Compound, Symmetry, Case, Functional, Remark, Result
HfZrO4, "Pc, #7", "substitutional rhodium impurity at the hafnium site (Rh(Hf)), polar orthorhombic phase, Hf and Zr in alternate (001) planes, charge -2, spin 1/2, about C1 symmetry, nucleus: Hf with 7 O at 2.07 to 2.24 Å, 3.55 Å from the atom with the most spin", DFT-HSE06, -, net spin on the atom (in its Voronoi cell) 0.000 electrons
diamond cubic Si, -, "substitutional tellurium atom neighboring a substitutional zinc atom (Te(Si)–Zn(Si)), charge +1, spin 1/2, about Cs symmetry, nucleus: Si with 4 Si at 2.35 to 2.36 Å, 3.79 Å from the atom with the most spin, mean of 2 alike", DD-PBE0 on HSE06 geometries, probably depends on the cell's size; the isotropic part lacks core polarization, isotropic ²⁹Si hyperfine coupling a -4.38 MHz; axial ²⁹Si hyperfine coupling b (A∥ = a + 2b) -2.81 MHz